Calculated properties

| Crystal | System | Functional | Remark | Result |
|---|---|---|---|---|
| amorphous InGaZnO4 cooled from the melt at 270 K/ps | O atom (bonded to 1 In, 1 Ga and 1 Zn at 1.92 to 2.08 Å), no defects, quench #8 | r²SCAN | such values missed their lab check; a learned potential made the glass | C_Q (e²qQ/h) of ¹⁷O 3.94 MHz; EFG tensor asymmetry 0.60 |
| amorphous In-Ga-Zn oxide (In:Ga:Zn = 1:2:1) | O atom (bonded to 3 In and 1 Zn at 1.92 to 2.39 Å), defect-free, quenched sample 3 | HSE06 on r2SCAN geometries | such values missed their lab check; a learned potential made the glass; the sign means little, as η is near 1 | C_Q (e²qQ/h) of ¹⁷O 1.97 MHz |